DFT results

Ti3AlCrN5 (Cm)
functional: DFT (LDA)
remark: doubtful: it includes the strain energy of another functional's geometry
formation energy referenced to the C2/m phases of Ti3Cr2N5 and Ti3Al2N5: -8.043 meV/atom

VO2 (Pnma, No. 62), (001) slab, 8.4 Å thick film
functional: DFT (PBEsol)
surface formation energy: 1.09 J m⁻²

mohite (Cu2SnS3), (010) slab, 11.6 Å thick film
functional: PBE+D3(BJ)
remark: doubtful: the cells may differ in a second way, such as a distortion that only some of them made, so their differences needn't come from the stated change
theoretical energy band gap: 0.00 eV

BaPbV2Se6 (P-6m2, No. 187)
functional: DFT (PBE)
mass per unit volume: 6.216 g/cm^3
nearest-neighbor distance averaged over all atoms: 2.699 angstrom
lattice parameter a: 6.941 angstrom
lattice parameter c: 5.892 angstrom
average nearest-neighbor distance around Ba (CN = 12): 3.515 angstrom
average nearest-neighbor distance around Pb (CN = 12): 3.505 angstrom